First-principles data

According to transition-state theory on ωB97M-V//r2SCAN+rVV10, the reaction [C2H3O2]* + RuCp2 → C5H5* + [C2H3O2]Ru(C5H5) (RuCp2 = bis(cyclopentadienyl)ruthenium) at a full inhibitor layer of acetic acid (bound by AcOH + OH* → C2H3O2* + H2O; 0.7 per nm²) on methylated amorphous SiO₂ as a model for SiOCH, with 2.8 Si–CH₃ nm⁻² and 1.4 OH nm⁻² (1.45 nm² cell, gas at 10 Pa) (remark: not checked against measurements; a higher saddle may lie on the way; from a constrained structure, not a true saddle; one patch of a glass that a learned potential made; the by-product is still bonded; the slab may have a lower form; with estimated vibrations) has a log10 of the net rate per site in s⁻¹, ignoring competing reactions (150 °C) of -37.9, a log10 of the net rate per site in s⁻¹, ignoring competing reactions (250 °C) of -30.8 and a log10 of the net rate per site in s⁻¹, ignoring competing reactions (350 °C) of -25.9. At the transition-state theory on r2SCAN+rVV10 level, the reaction MoOF4 → MoOF3* + F* on hydroxylated m-ZrO₂(1̄11) surface (4.5 bridging OH/nm²) (1.33 nm² cell, gas at 10 Pa) (remark: this method missed its lab check on sticking probabilities; includes a rearrangement of the surface; the product can fall back, so it assumes a further step that takes 1 s; with estimated vibrations) shows a log10 of the net rate per site in s⁻¹, ignoring competing reactions (150 °C) of -15.3, a log10 of the net rate per site in s⁻¹, ignoring competing reactions (250 °C) of -12.4, a log10 of the net rate per site in s⁻¹, ignoring competing reactions (350 °C) of -10.5 and a log10 of the net rate per site in s⁻¹, ignoring competing reactions (450 °C) of -9.1. According to transition-state theory on r2SCAN+rVV10, the reaction Cl* + Si2H6 → SiH3* + SiH3Cl on Si0.5Ge0.5(100)-(2×1), with one Cl on each dimer atom (1.22 nm² cell, gas at 10 Pa) (remark: this method missed its lab check on sticking probabilities; a lower, reacted state exists; one random arrangement of the alloy; with estimated vibrations) has a log10 of the net rate per site in s⁻¹, ignoring competing reactions (150 °C) of -18.3, a log10 of the net rate per site in s⁻¹, ignoring competing reactions (250 °C) of -14.7, a log10 of the net rate per site in s⁻¹, ignoring competing reactions (350 °C) of -12.3 and a log10 of the net rate per site in s⁻¹, ignoring competing reactions (450 °C) of -10.4. At the transition-state theory on HSE06-D3(BJ)//r2SCAN+rVV10 level, the reaction N-H* + SiMe3(NMe2) → N-SiMe3* + HNMe2 (SiMe3(NMe2) = (dimethylamino)trimethylsilane) on aminated monoclinic HfO2(001), with 3.8 bridging NH2 and 3.8 bridging OH per nm² (1.06 nm² cell, gas at 10 Pa) (remark: r2SCAN+rVV10 missed its lab check on sticking probabilities; a lower path may exist; the slab has a lower form) shows a log10 of the net rate per site in s⁻¹, ignoring competing reactions (150 °C) of -12.1, a log10 of the net rate per site in s⁻¹, ignoring competing reactions (250 °C) of -10.3, a log10 of the net rate per site in s⁻¹, ignoring competing reactions (350 °C) of -9.0 and a log10 of the net rate per site in s⁻¹, ignoring competing reactions (450 °C) of -8.1. At the transition-state theory on HSE06-D3(BJ)//r2SCAN+rVV10 level, the reaction O-H* + Ru(tmm)(CO)3 → O-Ru(CO)3(tmm·H)* (Ru(tmm)(CO)3 = tricarbonyl(trimethylenemethane)ruthenium) at a full inhibitor layer of butylphosphonic acid (bound by BuPO3H2 + OH* → PC4H10O3* + H2O; 5.4 per nm²) on amorphous Al2O3 with 7.2 OH per nm² (1.11 nm² cell, gas at 10 Pa) (remark: not checked against measurements; a structure isn't fully relaxed; from a constrained structure, not a true saddle; one patch of a glass that a learned potential made; the final products' energy is unknown; the reference layer relaxed to a lower form; the slab has a lower form; with estimated vibrations) shows a log10 of the net rate per site in s⁻¹, ignoring competing reactions (150 °C) of -161.4, a log10 of the net rate per site in s⁻¹, ignoring competing reactions (250 °C) of -130.9 and a log10 of the net rate per site in s⁻¹, ignoring competing reactions (350 °C) of -110.2. According to transition-state theory on optB88-vdW//r2SCAN+rVV10, the reaction TaCl5 → TaCl4* + Cl* at a full inhibitor layer of aniline (bound by aniline → C6H6N* + ½ H2; 2.6 per nm²), less one molecule per cell, on bare Mo(110) slab (1.54 nm² cell, gas at 10 Pa) (remark: not checked against measurements; the product can fall back, so it assumes a further step that takes 1 s; with estimated vibrations) has a log10 of the net rate per site in s⁻¹, ignoring competing reactions (250 °C) of -5.4, a log10 of the net rate per site in s⁻¹, ignoring competing reactions (400 °C) of -4.2 and a log10 of the net rate per site in s⁻¹, ignoring competing reactions (550 °C) of -3.4. At the transition-state theory on optB88-vdW//r2SCAN+rVV10 level, the reaction [C4H9S]* + Zr(NMe2)4 → NMe2* + [C4H9S]Zr(NMe2)3 (Zr(NMe2)4 = tetrakis(dimethylamido)zirconium) at a full inhibitor layer of butanethiol (bound by BuSH → C4H9S* + ½ H2; 5.6 per nm²) on clean TiN(100) (1.78 nm² cell, gas at 10 Pa) (remark: not checked against measurements; from a constrained structure, not a true saddle; the final products' energy is unknown; the reference layer relaxed to a lower form; with estimated vibrations) shows a log10 of the net rate per site in s⁻¹, ignoring competing reactions (150 °C) of -76.7, a log10 of the net rate per site in s⁻¹, ignoring competing reactions (250 °C) of -63.5 and a log10 of the net rate per site in s⁻¹, ignoring competing reactions (350 °C) of -54.5. At the transition-state theory on rev-vdW-DF2//r2SCAN+rVV10 level, the reaction Ru(dmbd)(CO)3 → C9H9O3Ru* + H* (by C-H scission; Ru(dmbd)(CO)3 = tricarbonyl(2,3-dimethylbutadiene)ruthenium) on bare Ru(0001) slab (1.01 nm² cell, gas at 10 Pa) (remark: this method missed its lab check on sticking probabilities; other bonds change too; with estimated vibrations) shows a log10 of the net rate per site in s⁻¹, ignoring competing reactions (150 °C) of 4.2, a log10 of the net rate per site in s⁻¹, ignoring competing reactions (250 °C) of 4.1, a log10 of the net rate per site in s⁻¹, ignoring competing reactions (350 °C) of 4.1 and a log10 of the net rate per site in s⁻¹, ignoring competing reactions (450 °C) of 4.1. According to transition-state theory on r2SCAN+rVV10, the reaction N-H* + Ru(dmpd)2 → N-Ru(dmpd)* + Hdmpd (Ru(dmpd)2 = bis(2,4-dimethylpentadienyl)ruthenium) at a full inhibitor layer of acetic acid (bound by AcOH + NH2* → C2H3O2* + NH3; 4.3 per nm²), less one molecule per cell, on a-Si₃N₄ surface bearing 4.3 NH₂ groups and 4.3 NH groups per nm² (1.16 nm² cell, gas at 10 Pa) (remark: not checked against measurements; a spectator ligand has slipped on or left its metal; its edge-sharing tetrahedra may be unusually reactive; one patch of a glass that a learned potential made; the slab has a lower form; with estimated vibrations) has a log10 of the net rate per site in s⁻¹, ignoring competing reactions (150 °C) of -28.0, a log10 of the net rate per site in s⁻¹, ignoring competing reactions (250 °C) of -23.1 and a log10 of the net rate per site in s⁻¹, ignoring competing reactions (350 °C) of -19.7. According to transition-state theory on rev-vdW-DF2//r2SCAN+rVV10, the reaction Hf(MeCp)2Me(OMe) → C14H19HfO* + H* (by C-H scission; Hf(MeCp)2Me(OMe) = methoxo(methyl)bis(methylcyclopentadienyl)hafnium) at a full inhibitor layer of butanal (bound by butanal → C4H7O* + ½ H2; 4.0 per nm²) on bare W(110) (1.48 nm² cell, gas at 10 Pa) (remark: not checked against measurements; a product has no bond to the surface, and might desorb; assumes that the H is carried off; with estimated vibrations) has a log10 of the net rate per site in s⁻¹, ignoring competing reactions (150 °C) of -18.3, a log10 of the net rate per site in s⁻¹, ignoring competing reactions (250 °C) of -15.6 and a log10 of the net rate per site in s⁻¹, ignoring competing reactions (350 °C) of -13.8. At the transition-state theory on r2SCAN+rVV10 level, the reaction [C4H9O3P]H* + Ru(EtCp)2 → [C4H9O3P]Ru(EtCp)* + EtCpH (Ru(EtCp)2 = bis(ethylcyclopentadienyl)ruthenium) at a full inhibitor layer of butylphosphonic acid (bound by BuPO3H2 + OH* → PC4H10O3* + H2O; 4.7 per nm²) on amorphous Ta2O5 with 4.7 OH per nm² (1.27 nm² cell, gas at 10 Pa) (remark: not checked against measurements; from a constrained structure, not a true saddle; one patch of a glass that a learned potential made; the final products' energy is unknown; the slab has a lower form; with estimated vibrations) shows a log10 of the net rate per site in s⁻¹, ignoring competing reactions (150 °C) of -66.2, a log10 of the net rate per site in s⁻¹, ignoring competing reactions (250 °C) of -54.0 and a log10 of the net rate per site in s⁻¹, ignoring competing reactions (350 °C) of -45.7. According to transition-state theory on rev-vdW-DF2//r2SCAN+rVV10, the reaction Ru(acac)2(CO)2 → Ru(acac)(CO)2* + acac* (Ru(acac)2(CO)2 = bis(acetylacetonato)dicarbonylruthenium) on Cu₂O(100) with a bridging OH density of 5.6 nm⁻², as a model of the native oxide on Cu (1.43 nm² cell, gas at 10 Pa) (remark: this method missed its lab check on sticking probabilities; a lower path may exist; the product can fall back, so it assumes a further step that takes 1 s; with estimated vibrations) has a log10 of the net rate per site in s⁻¹, ignoring competing reactions (150 °C) of -18.1, a log10 of the net rate per site in s⁻¹, ignoring competing reactions (250 °C) of -17.8, a log10 of the net rate per site in s⁻¹, ignoring competing reactions (350 °C) of -17.6 and a log10 of the net rate per site in s⁻¹, ignoring competing reactions (450 °C) of -17.5. At the transition-state theory on optB88-vdW//r2SCAN+rVV10 level, the reaction Hf(NMe2)4 → C8H23HfN4* + H* (by C-H scission; Hf(NMe2)4 = tetrakis(dimethylamido)hafnium) at a full inhibitor layer of butanethiol (bound by BuSH → C4H9S* + ½ H2; 6.1 per nm²), less one molecule per cell, on bare Co(0001) slab (1.47 nm² cell, gas at 10 Pa) (remark: not checked against measurements; a surface atom is drawn up, over an unknown barrier; from a constrained structure, not a true saddle; the final products' energy is unknown; with estimated vibrations) shows a log10 of the net rate per site in s⁻¹, ignoring competing reactions (150 °C) of -37.5, a log10 of the net rate per site in s⁻¹, ignoring competing reactions (250 °C) of -31.4 and a log10 of the net rate per site in s⁻¹, ignoring competing reactions (350 °C) of -27.2. According to transition-state theory on optB88-vdW//r2SCAN+rVV10, the reaction Si-H* + AsH3 → Si-AsH2* + H2 on H-terminated Si(110) (one H per top-layer Si atom) (1.25 nm² cell, gas at 10 Pa) (remark: r2SCAN+rVV10 missed its lab check on sticking probabilities) has a log10 of the net rate per site in s⁻¹, ignoring competing reactions (150 °C) of -19.4, a log10 of the net rate per site in s⁻¹, ignoring competing reactions (250 °C) of -15.4, a log10 of the net rate per site in s⁻¹, ignoring competing reactions (350 °C) of -12.6 and a log10 of the net rate per site in s⁻¹, ignoring competing reactions (450 °C) of -10.5. At the transition-state theory on rev-vdW-DF2//r2SCAN+rVV10 level, the reaction O-H* + SiMe2(NMe2)2 → O-SiMe2(NMe2)* + HNMe2 (SiMe2(NMe2)2 = bis(dimethylamino)dimethylsilane) on non-crystalline TiO₂ with 4.1 surface OH groups per square nanometer (1.46 nm² cell, gas at 10 Pa) (remark: this method missed its lab check on sticking probabilities; one patch of a glass that a learned potential made; the saddle may be that of another motion) shows a log10 of the net rate per site in s⁻¹, ignoring competing reactions (150 °C) of 2.1, a log10 of the net rate per site in s⁻¹, ignoring competing reactions (250 °C) of 0.7, a log10 of the net rate per site in s⁻¹, ignoring competing reactions (350 °C) of -0.2 and a log10 of the net rate per site in s⁻¹, ignoring competing reactions (450 °C) of -0.9.